Formula, Space group, Functional, Result
RuRh3Be16Al4, P3m1, DFT (r2SCAN), "minimum over directions of the r2SCAN phonon-limited resistivity ρ at 300 K 15.80 uOhm cm; resistivity ratio of the least conductive to the most conductive direction at the r2SCAN level 2.18; ρ_ph(77 K) from Ziman's formula with r2SCAN 0.89 uOhm cm; phonon-limited temperature coefficient of resistivity α (300 K) 0.543 % per K; electron transport lifetime τ_tr at 300 K (Drude model, r2SCAN) 38.3 fs; Drude plasma frequency calculated with r2SCAN 2.57 eV"
HfZrO4, P21, DFT (r2SCAN), magnetization M 0.00 μ_B/atom